HISS gives MnAu2Ga (Fm-3m) a net moment of 1.14 μB per atom.

HISS gives MoTiSi (P4/nmm, no. 129) a computed band gap of 0.00 eV.

GGA-PBEsol gives PtCa$_2$YBa (P4/mmm, no. 123) a bulk modulus of 35 GPa.

DD-RSH-CAM predicts that HfMg$_4$Ge$_3$O$_{12}$ (P$\bar{1}$, no. 2) has a computed band gap of 6.68 eV.

vdW-DF3-opt1 predicts that PdSr$_2$O$_4$ (Cmmm, no. 65) (remark: without LO-TO splitting) has a top optical phonon of 489 cm⁻¹.

HISS gives AlInSc$_2$N$_4$ (P4mm, no. 99) a computed smallest direct gap of 2.064 eV and a hole mass (harmonic mean over directions) of 0.560 m_e.

GGA-PBEsol predicts that NbTaTi$_2$N$_4$ (I4/mmm, no. 139) has an energy of formation of -1.54 eV per atom.

GGA-PBEsol predicts that Al$_3$Ru$_4$Zr (P4/mmm, no. 123) has an elastic constant C33 of 340.8 GPa, an elastic constant C44 of 103.1 GPa, a Poisson's ratio (Hill average) of 0.296, a longitudinal speed of sound in a polycrystal of 6.381 km/s, a transverse speed of sound in a polycrystal of 3.433 km/s and an elastic Debye temperature of 471.9 K.

r²SCAN gives Al$_2$ZnPtLa (I4mm, no. 107) a resistivity times mean free path, ρλ (along c) of 21.84 10⁻¹⁶ Ω m².

r2SCAN+rVV10 predicts that Ge$_4$I$_3$Br$_5$ (Cm, no. 8) has a mean electron mass of 0.36 electron masses.

GGA-PBEsol predicts that Y3Ru2In (P4/mmm) (-1% biaxial strain in the (110) plane) has a volume of 21.0 Å³ per atom.

HISS gives Bi$_2$Ba$_3$ (P$\bar{3}$m1, no. 164) a computed band gap of 0.77 eV.

PET-OMat-S (machine-learned potential) gives W$_4$Ti$_2$CN$_5$ (P3m1, no. 156) (remark: without LO-TO splitting) a top optical phonon of 706 cm⁻¹.

r²SCAN predicts that RaB2H6 (R3m) has a volume of 12.0 Å³ per atom.

GGA-PBEsol gives NaLiTeO4 (I-4) a lowest optical phonon at the zone centre (negative if imaginary) of 135.2 cm⁻¹, a mean electronic relative permittivity of 2.612, a long-wavelength refractive index (mean over directions) of 1.616 and a birefringence (extraordinary less ordinary index) of 0.032.

GGA-PBEsol gives Be2Cd3Se5 (R3m) (remark: doubtful) a mean electronic relative permittivity of 7.284 and a long-wavelength refractive index (mean over directions) of 2.699.